Calculated properties

r²SCAN+rVV10 run on amorphous SiO2 of ordinary density, built by bond switching, one CO2 molecule, at one cell's bottleneck, in a ring of 7 Si and 7 O atoms, centred 2.42 Å from the nearest atom of the undisturbed glass, closest contact C to O 2.55 Å, at the transition state (remark: the glass is a bond-switching model) finished: molecular Bader charge = -0.04 e, maximum bond length in the molecule = 1.169 Å, maximum displacement magnitude among the glass matrix atoms = 0.29 Å, glass deformation energy E_def = 0.31 eV
r²SCAN+rVV10 run on hydrogenated amorphous silicon, with 10% H (modelled as H12Si108), one H2 molecule, at one cell's bottleneck, in a ring of 7 Si atoms, centred 1.97 Å from the nearest atom of the undisturbed glass, closest contact H to Si 1.94 Å, at the transition state (remark: a learned potential made the glass; for the intact gas, which may also react with the glass) finished: molecular Bader charge = -0.17 e, separation of the bonded atoms in the molecule = 0.781 Å, maximum displacement magnitude among the glass matrix atoms = 0.17 Å, glass deformation energy E_def = 0.20 eV
r²SCAN+rVV10 run on phosphosilicate glass (PSG) with P:Si = 1:8 (Si32P4O74 model), one NH3 molecule, solute at rest in its lowest-energy site in one amorphous cell, centred 2.05 Å from the nearest atom of the solute-free host, minimum solute–host separation r(N–Si) = 1.99 Å (remark: the glass is a bond-switching model) finished: molecular Bader charge = 0.06 e, maximum bond length in the molecule = 1.024 Å, maximum displacement magnitude among the glass matrix atoms = 0.54 Å, glass deformation energy E_def = 1.46 eV
r²SCAN+rVV10 run on amorphous SiO2 with one OH group to six Si (modelled as Si36O75H6), one H2 molecule, at one cell's lowest site, centred 3.14 Å from the nearest atom of the undisturbed glass, closest contact H to O 2.93 Å, at rest (remark: the glass is a bond-switching model) finished: molecular Bader charge = 0.01 e, separation of the bonded atoms in the molecule = 0.747 Å, maximum displacement magnitude among the glass matrix atoms = 0.03 Å, glass deformation energy E_def = 0.00 eV
r²SCAN+rVV10 run on Si30C10O55H30 supercell representing OSG (SiCOH) with 1 terminal methyl per 3 Si, one Cl2 molecule, TS geometry at one supercell's bottleneck, centred 1.67 Å from the nearest atom of the empty host, with a closest Cl–H contact of 2.56 Å (remark: the glass is a bond-switching model; the top is approximate, as no saddle converged) finished: molecular Bader charge = -0.01 e, separation of the bonded atoms in the molecule = 1.983 Å, maximum displacement magnitude among the glass matrix atoms = 0.99 Å, glass deformation energy E_def = 0.16 eV
r²SCAN+rVV10 run on amorphous Si36F8O68 representing fluorosilicate glass (SiOF) with 7 at.% F, one Cl2 molecule, solute at rest in its lowest-energy site in one amorphous cell, centred 2.8 Å from the nearest atom of the solute-free host, minimum solute–host separation r(Cl–O) = 2.82 Å (remark: the glass is a bond-switching model) finished: molecular Bader charge = 0.01 e, separation of the bonded atoms in the molecule = 1.978 Å, maximum displacement magnitude among the glass matrix atoms = 0.24 Å, glass deformation energy E_def = 0.06 eV
r²SCAN+rVV10 run on amorphous Si42C10O64 cell representing H-free SiOC with 9 at.% C, one N2 molecule, solute at rest in its lowest-energy site in one amorphous cell, centred 3.22 Å from the nearest atom of the solute-free host, minimum solute–host separation r(N–O) = 3.04 Å (remark: the glass is a bond-switching model; for the intact gas, which may also react with the glass) finished: molecular Bader charge = -0.01 e, separation of the bonded atoms in the molecule = 1.112 Å, maximum displacement magnitude among the glass matrix atoms = 0.02 Å, glass deformation energy E_def = 0.00 eV
r²SCAN+rVV10 run on bridged organosilica glass (SiCOH) with 25% CH2 and 75% O bridges (simulated as Si32C16O48H32), one N2 molecule, solute at rest in its lowest-energy site in one amorphous cell, centred 3.25 Å from the nearest atom of the solute-free host, minimum solute–host separation r(N–H) = 2.98 Å (remark: the glass is a bond-switching model) finished: molecular Bader charge = -0.01 e, separation of the bonded atoms in the molecule = 1.112 Å, maximum displacement magnitude among the glass matrix atoms = 0.05 Å, glass deformation energy E_def = 0.00 eV